Compound	Space group	System	experiment	Method	Calculated energy band gap [eV]
Sr3Si6N2O12	P-3, #147	-	-	GGA-PBE	4.70
MoSeTe	R3m	sheet, 3 layers	-	DFT-LDA	0.27
NbTa6SbN8O8	P1, #1	-	-	GGA-PBE	2.02
CaCdS2O8	Amm2	(010) surface, 3.5 Å film	-	HSE06@PBE	5.09
GaInAsP	P3m1, #156	-	-	PBE0@PBE	1.36
zirconium germanate	C2/m, #12	-	-	HSE06@PBE	5.50
rock-salt LiCl	Fm-3m	(110) surface, 8.9 Å film	bulk LiCl (NaCl structure, Fm-3m): band gap = 9.4 eV	LAK	5.69
hexagonal indium nitride (10-10) surface	-	d_slab = 12.2 Å	bulk InN (P63mc): band gap = 0.7 eV (approximate)	r²SCAN	0.35
MgZnSe2	-	(11-20) film, about 8 Å thick ({110} on the underlying cubic axes), with Te for the outermost Se	-	GGA-PBE	2.22
ZrHfN2	C2/m, #12	-	-	revPBE	0.00
MoWSi4 (010) surface	Cmmm, #65	d_slab = 7.8 Å	-	GGA-PBEsol	0.00
W4S7Te	Cm, #8	two-dimensional (2D) nanosheet, 2-layer-thick film	-	PBE+D3(BJ)	1.04